DFT results

- m-zirconia, Ca-N pair (Ca(Zr)–N(O)): DFT (r2SCAN) (remark: the host may rearrange around Ca_Zr–N_O(0)) (3−/0) CTL above the VBM 1.69 eV
- SrMoO3 [P-1]: r2SCAN+U shifted to the HSE06 gap absorption coefficient at 589 nm from direct transitions 27 per μm